Computed values

crystal & theory & remark & harmonic free energy of adsorption at 10 Pa (200 °C) [eV] & harmonic free energy of adsorption at 10 Pa (300 °C) [eV] & harmonic free energy of adsorption at 10 Pa (400 °C) [eV] \\
\hline
AlH$_{3}$(N(CH$_{3}$)$_{3}$)/Cu(111) & RPBE//rev-vdW-DF2 & the same calculation in rev-vdW-DF2 missed its lab check on binding energies & 0.73 & 0.99 & 1.24 \\
CH2CCH2 adsorbed on Si-terminated MnP-type RhSi(011) (axes b < a < c) & r²SCAN+rVV10//rev-vdW-DF2 & the same calculation in rev-vdW-DF2 missed its lab check on binding energies & -0.66 & -0.38 & -0.11 \\